Task: estimate the r2SCAN result for monoclinic Pb₂CrO₄(TeO₃) (No. 14).
Answer: enthalpy of formation -1.53 eV per atom

Task: estimate the r2SCAN+rVV10 result for monoclinic La₂(C₄O₄)(SO₄)₂·4H₂O (No. 14).
Answer: enthalpy of formation -1.59 eV per atom

Q: What does r2SCAN give for hexagonal LaTaGe₃ (No. 194)?
A: The enthalpy of formation is -0.61 eV per atom.

Q: What does r2SCAN give for orthorhombic RaGeO₃ (No. 19)?
A: The enthalpy of formation is -2.43 eV per atom.

Q: What does r2SCAN give for orthorhombic Hf₂Co₂Cu (No. 71)?
A: The enthalpy of formation is -0.22 eV per atom.

Q: What does r2SCAN+rVV10 give for C5H10Cl2CuN4 (P-1)?
A: The enthalpy of formation is -0.16 eV per atom.

Task: estimate the r2SCAN result for Sr2Ca3 (Fdd2).
Answer: enthalpy of formation 0.04 eV per atom

Q: What does r2SCAN give for orthorhombic Rh₃Sn₂Ge (No. 63)?
A: The enthalpy of formation is -0.52 eV per atom.